r²SCAN predicts that CaPbCdO2Cl2 (Cm) has a mean bond length between the Ca site and its 3 nearest neighbours of 2.295 Å.